DFT results

1. amorphous InGaZnO4, O atom (bonded to 1 In, 1 Ga and 1 Zn; to 1 In, 1 Ga and 2 Zn without the defect; 1.72 Å from the defect) at interstitial H (charge +1; as a hydroxyl; nearest metals Zn at 2.2 Å, Zn at 2.4 Å, Zn at 2.7 Å, In at 2.7 Å and In at 2.9 Å): r2SCAN (remark: such values missed their lab check; a learned potential made the glass) NQCC C_Q for ¹⁷O 2.95 MHz, η_Q 0.56